{"compound": "stannite Cu2ZnSiTe4", "space_group": "I-42m", "method": "AMSET without the carriers' screening of phonons (r2SCAN's bands fitted to HSE06's, with spin-orbit coupling)", "Fröhlich scattering fraction for electrons in the impurity-free crystal at 300 K [%]": 85, "AMSET n-type PF_best/PF_worst at 300 K and the optimal doping for the best axis": 1.3, "maximum n-type power factor along the best axis at 300 K (AMSET) [μW/(cm K²)]": 16.7, "electrical conductivity σ calculated with AMSET for 10¹⁹ cm⁻³ electron doping at 300 K [S/cm]": 394, "electron drift mobility μ computed using AMSET at a carrier density of 10¹⁹ cm⁻³ and 300 K [cm²/Vs]": 246}
{"compound": "arsenopyrite-type RuSbTe", "method": "AMSET without the carriers' screening of phonons (r2SCAN's bands fitted to HSE06's, with spin-orbit coupling)", "Fröhlich scattering fraction for electrons in the impurity-free crystal at 300 K [%]": 73, "AMSET n-type PF_best/PF_worst at 300 K and the optimal doping for the best axis": 1.9, "maximum n-type power factor along the best axis at 300 K (AMSET) [μW/(cm K²)]": 29.3, "electrical conductivity σ calculated with AMSET for 10¹⁹ cm⁻³ electron doping at 300 K [S/cm]": 18, "electron drift mobility μ computed using AMSET at a carrier density of 10¹⁹ cm⁻³ and 300 K [cm²/Vs]": 11}
{"compound": "Ba3Se7Th", "space_group": "Imm2", "method": "AMSET without the carriers' screening of phonons (r2SCAN's bands fitted to HSE06's, with spin-orbit coupling)", "Fröhlich scattering fraction for electrons in the impurity-free crystal at 300 K [%]": 91, "AMSET n-type PF_best/PF_worst at 300 K and the optimal doping for the best axis": 1000, "maximum n-type power factor along the best axis at 300 K (AMSET) [μW/(cm K²)]": 14.6, "electrical conductivity σ calculated with AMSET for 10¹⁹ cm⁻³ electron doping at 300 K [S/cm]": 31, "electron drift mobility μ computed using AMSET at a carrier density of 10¹⁹ cm⁻³ and 300 K [cm²/Vs]": 19}
{"compound": "half-Heusler BiNiSc", "method": "AMSET without the carriers' screening of phonons (r2SCAN's bands fitted to HSE06's, with spin-orbit coupling)", "Fröhlich scattering fraction for electrons in the impurity-free crystal at 300 K [%]": 96, "AMSET n-type PF_best/PF_worst at 300 K and the optimal doping for the best axis": 1.0, "maximum n-type power factor along the best axis at 300 K (AMSET) [μW/(cm K²)]": 69.7, "electrical conductivity σ calculated with AMSET for 10¹⁹ cm⁻³ electron doping at 300 K [S/cm]": 197, "electron drift mobility μ computed using AMSET at a carrier density of 10¹⁹ cm⁻³ and 300 K [cm²/Vs]": 120}